DFT results

crystal, system, theory, remark, ε_vert(+2 → +1) − E_VBM(orthorhombic HfO2) [eV], E_relax after vertical transition (+2 → +1) [eV], ΔQ (+2/+1) [amu^½ Å]
O vacancy in the interfacial region of orthorhombic HfO2(100) on amorphous SiO2, "site in the amorphous SiO2 film, 2.1 Å off interface 2, CN = 2 (Si)", HSE06, one site in one model; a metastable level; not converged with the cell's size; this method missed its lab check; includes rebonding, 5.67, 3.24, 19.9